- HF-modified AlN(0001) (2.0 HF adsorbed per nm², top Al initially 75% OH-capped and 25% H₂O-capped), lateral cell area of 1.00 nm²: r2SCAN+rVV10 (remark: a rebuilt layer, which a real surface needn't reach; from a provisional projection; the polar slab has an unscreened field; the starting surface has a lower form) ⟨ICOHP⟩ of H–N bonds, added H bound to 1 N -9.52 eV, average covalent bond order ICOBI between H and N for newly added H bonded to 1 N 0.86